Task: estimate the rev-vdW-DF2 result for SiH3(NiPr2) adsorbed on bare Ni(111) (coverage 1.20 per nm², intact) (remark: the same calculation in r2SCAN+rVV10 missed its lab check; at best metastable, as a reacted form is lower in r2SCAN+rVV10).
Answer: electronic adsorption energy ΔE_ads, exothermic negative -0.78 eV

Task: estimate the rev-vdW-DF2 result for CH2CHCHO adsorbed on Ru(0001) (remark: this method missed its lab check).
Answer: adsorbate binding energy (negative = attractive) -2.44 eV and E_form (ref. CH4(g), H2O(g), H2(g)) 2.15 eV

Task: estimate the CCSD(T)-corrected RPA+rSE//r²SCAN+rVV10 result for AlMe3 adsorbed on amorphous SiO2 with 4.1 F per nm² (coverage 0.69 per nm², intact) (remark: not checked against measurements; one small patch, and a learned potential made the glass; counts from the monomer, though the vapour can be largely dimers; the surface is metastable, as it has a lower form; at best metastable, as a reacted form is lower in r2SCAN+rVV10).
Answer: electronic adsorption energy ΔE_ads, exothermic negative -0.49 eV

Task: estimate the rev-vdW-DF2//r²SCAN+rVV10 result for HNMe2 adsorbed on amorphous Al2O3 with 7.2 F per nm² (coverage 0.90 per nm², intact) (remark: not checked against measurements; one small patch, and a learned potential made the glass; the surface is metastable, as it has a lower form).
Answer: electronic adsorption energy ΔE_ads, exothermic negative -1.93 eV

Q: What does r²SCAN+rVV10 give for hexafluorobutadiene adsorbed on hydroxylated wurtzite ZnO(10-10), with 3.0 terminal OH, 3.0 bridging OH and 3.0 H2O per nm² (coverage 0.75 × 10¹⁴ cm⁻², molecular state) (remark: not checked against measurements; at best metastable, as a reacted form is lower in r2SCAN+rVV10)?
A: The electronic adsorption energy ΔE_ads, exothermic negative is -0.55 eV.

Q: What does RPA+rSE@PBEsol//r²SCAN+rVV10 give for SiMe3(OMe) adsorbed on bare anatase TiO2(101) (coverage 0.86 × 10¹⁴ cm⁻², molecular state) (remark: not checked against measurements)?
A: The electronic adsorption energy ΔE_ads, exothermic negative is -1.30 eV.

Task: estimate the HSE06-D3//r²SCAN+rVV10 result for XeF2 precursor or reactant on an unpassivated monoclinic ZrO2(-111) surface (coverage 0.75 × 10¹⁴ cm⁻², molecular state) (remark: not checked against measurements; at best metastable, as a reacted form is lower in r2SCAN+rVV10).
Answer: electronic adsorption energy ΔE_ads, exothermic negative -0.88 eV

Q: What does optB88-vdW//rev-vdW-DF2 give for Rh(211) with adsorbed CH3CH2CH2CH3 (remark: the same calculation in rev-vdW-DF2 missed its lab check)?
A: The adsorbate binding energy (negative = attractive) is -0.76 eV and the E_f (vs. CH4(g), H2(g)) is 1.20 eV.

Task: estimate the r²SCAN+rVV10//rev-vdW-DF2 result for chd adsorbed on Si-terminated Mo3Si(110) (chd: 1,3-cyclohexadiene) (remark: the same calculation in rev-vdW-DF2 missed its lab check).
Answer: adsorbate binding energy (negative = attractive) -1.52 eV and E_f (vs. CH4(g), H2(g)) 5.88 eV

Task: estimate the RPBE-D3//r²SCAN+rVV10 result for tBuCOOH adsorbed on Si0.5Ge0.5(100)-(2×1), with one H on each dimer atom (coverage 0.82 × 10¹⁴ cm⁻², molecular state) (remark: not checked against measurements; one random arrangement of the alloy; at best metastable, as a reacted form is lower in r2SCAN+rVV10).
Answer: electronic adsorption energy ΔE_ads, exothermic negative -0.33 eV

Q: What does ωB97M-V//r²SCAN+rVV10 give for hexafluorobutadiene adsorbed on bare InP(110) (coverage 0.68 × 10¹⁴ cm⁻², molecular state) (remark: the same calculation in r2SCAN+rVV10 missed its lab check)?
A: The electronic adsorption energy ΔE_ads, exothermic negative is -1.38 eV.

Task: estimate the r²SCAN+rVV10 result for SiH2(NEt2)2 adsorbed on Si(100)-(2×1), with one F on each dimer atom (coverage 0.42 × 10¹⁴ cm⁻², molecular state) (remark: not checked against measurements).
Answer: electronic adsorption energy ΔE_ads, exothermic negative -0.64 eV

Task: estimate the ωB97M-V//r²SCAN+rVV10 result for ZrCl4 on substrate-free monolayer h-BN (coverage 0.74 × 10¹⁴ cm⁻², molecular state) (remark: not checked against measurements).
Answer: electronic adsorption energy ΔE_ads, exothermic negative -0.49 eV

Task: estimate the optB88-vdW//rev-vdW-DF2 result for SiH3N(CH3)2 adsorbed on Ni-terminated δ-Ni2Si(100) (axes b < a < c) precovered with 1.3 iPr-amd per nm² (1.57 nm² cell, iPr-amd: N,N'-diisopropylacetamidinate) (remark: the same calculation in rev-vdW-DF2 missed its lab check on clean surfaces; the surface itself rearranges; the layer rearranges into a higher form than its reference, and a lower one may exist).
Answer: adsorbate binding energy (negative = attractive) -1.70 eV

Task: estimate the ωB97M-V//r²SCAN+rVV10 result for AlN(0001) with NH2 on three of every four top Al atoms and NH3 on the fourth, with adsorbed Si2H6 (coverage 1.00 × 10¹⁴ cm⁻², molecular state) (remark: not checked against measurements; the slab has an unscreened polarization field).
Answer: electronic adsorption energy ΔE_ads, exothermic negative -0.38 eV

Task: estimate the RPBE//rev-vdW-DF2 result for W(110) with adsorbed SiCl(CH3)3 (remark: the same calculation in rev-vdW-DF2 missed its lab check).
Answer: adsorbate binding energy (negative = attractive) 0.22 eV and formation energy with CH4(g), SiH4(g), HCl(g) and H2(g) as reference species 0.31 eV

Q: What does rev-vdW-DF2 give for O2 adsorbed on bare RuAl(110) (coverage 1.00 per nm², intact) (remark: the same calculation in r2SCAN+rVV10 missed its lab check; at best metastable, as a reacted form is lower in r2SCAN+rVV10)?
A: The electronic adsorption energy ΔE_ads, exothermic negative is -2.28 eV.

Task: estimate the RPBE-D3//r²SCAN+rVV10 result for GaN(0001) with NH2 on three of every four top Ga atoms and NH3 on the fourth, with adsorbed O3 (coverage 0.95 × 10¹⁴ cm⁻², molecular state) (remark: not checked against measurements; the slab has an unscreened polarization field; at best metastable, as a reacted form is lower in r2SCAN+rVV10).
Answer: electronic adsorption energy ΔE_ads, exothermic negative -0.41 eV

Task: estimate the RPBE//rev-vdW-DF2 result for Al(N(CH3)2)2I adsorbed on Al-terminated γ-TiAl(110) (remark: the same calculation in rev-vdW-DF2 missed its lab check).
Answer: adsorbate binding energy (negative = attractive) -1.40 eV and ΔE_form, energy zero set by solid Al and CH4, NH3, HI and H2 gases 1.90 eV

Q: What does optB88-vdW//rev-vdW-DF2 give for AlH2Br* on Al-terminated Al3Ta(110) (remark: the same calculation in rev-vdW-DF2 missed its lab check)?
A: The adsorbate binding energy (negative = attractive) is -2.12 eV and the formation energy, ΔE_form, using solid Al, HBr gas and H2 gas as references is -2.50 eV.

Q: What does RPA@PBEsol//r²SCAN+rVV10 give for CO/O-terminated TiN(111), the O filling every site of the would-be next N layer (coverage 1.08 × 10¹⁴ cm⁻², molecular state) (remark: not checked against measurements; an idealized termination)?
A: The electronic adsorption energy ΔE_ads, exothermic negative is -0.09 eV.

Q: What does r²SCAN+rVV10 give for tricarbonyl(2,3-dimethylbutadiene)ruthenium adsorbed on 4H-SiC(0001), with one OH on each top Si atom (coverage 1.02 per nm², intact) (remark: not checked against measurements; an idealized termination)?
A: The electronic adsorption energy ΔE_ads, exothermic negative is -0.64 eV.

Task: estimate the r²SCAN+rVV10 result for SiCl4 adsorbed on bare tetragonal W2N(001), of the β-Mo2N type (coverage 0.68 per nm², intact) (remark: this method missed its lab check; the surface is metastable, as it has a lower form; at best metastable, as a reacted form is lower in r2SCAN+rVV10; a bond of the surface opens).
Answer: electronic adsorption energy ΔE_ads, exothermic negative -2.43 eV

Q: What does HSE06-D3//r²SCAN+rVV10 give for HNMe2 adsorbed on fluorinated monoclinic HfO2(001), with 7.6 bridging F per nm² (coverage 0.95 × 10¹⁴ cm⁻², molecular state) (remark: not checked against measurements; one of several forms of this termination; the surface is metastable, as it has a lower form)?
A: The electronic adsorption energy ΔE_ads, exothermic negative is -1.74 eV.

Q: What does optB88-vdW//rev-vdW-DF2 give for RhF3 on the Al/Rh-terminated (110) surface of RhAl (remark: the same calculation in rev-vdW-DF2 missed its lab check; some starts fell apart, so it may be short-lived)?
A: The adsorbate binding energy (negative = attractive) is -5.09 eV and the formation energy, ΔE_form, using solid Rh, HF gas and H2 gas as references is -0.53 eV.

Task: estimate the rev-vdW-DF2//r²SCAN+rVV10 result for Mo(NtBu)2(NMe2)2 adsorbed on amorphous Si3N4 with 4.3 NH2 and 4.3 NH per nm² (coverage 0.43 per nm², intact) (remark: not checked against measurements; partly dissociated, with a bond stretched by over 18%; one small patch, and a learned potential made the glass; the surface is metastable, as it has a lower form; a bond of the surface opens).
Answer: electronic adsorption energy ΔE_ads, exothermic negative -1.17 eV

Q: What does RPBE//rev-vdW-DF2 give for Al(C2H5)Cl2 adsorbed on Al-terminated θ-CuAl2(001) (remark: the same calculation in rev-vdW-DF2 missed its lab check)?
A: The adsorbate binding energy (negative = attractive) is -0.84 eV and the formation energy relative to Al(s), CH4(g), HCl(g) and H2(g) is -1.34 eV.

Q: What does RPA+rSE@PBEsol//r²SCAN+rVV10 give for TiCl4 adsorbed on hydroxylated bixbyite In2O3(111), with 3.4 bridging OH per nm² (coverage 0.56 per nm², intact) (remark: not checked against measurements; a bond of the surface opens)?
A: The electronic adsorption energy ΔE_ads, exothermic negative is -2.51 eV.

Q: What does r²SCAN+rVV10//rev-vdW-DF2 give for N2 adsorbed on the Si-terminated (112) surface of tetragonal WSi2 (remark: the same calculation in rev-vdW-DF2 missed its lab check)?
A: The adsorbate binding energy (negative = attractive) is -0.13 eV and the E_f (vs. NH3(g), H2(g)) is 1.86 eV.

Q: What does rev-vdW-DF2//r²SCAN+rVV10 give for CH4 adsorbed on monolayer WS2 (freestanding) (coverage 0.72 × 10¹⁴ cm⁻², molecular state) (remark: not checked against measurements)?
A: The electronic adsorption energy ΔE_ads, exothermic negative is -0.12 eV.

Task: estimate the r²SCAN+rVV10//rev-vdW-DF2 result for CH2NH adsorbed on Co(0001) (remark: the same calculation in rev-vdW-DF2 missed its lab check).
Answer: adsorbate binding energy (negative = attractive) -1.70 eV and E_form (ref. CH4(g), NH3(g), H2(g)) 0.98 eV

Q: What does optB88-vdW//rev-vdW-DF2 give for Cu(111) with adsorbed HI (remark: the same calculation in rev-vdW-DF2 missed its lab check)?
A: The adsorbate binding energy (negative = attractive) is -0.36 eV.